Crystal	Symmetry	Case	Method	Surface energy σ [J m⁻²]
GaAl2As3	Cmc2_1, no. 36	(110) surface, 12.0 Å thick	MACE-MPA-0 (machine-learned potential)	0.54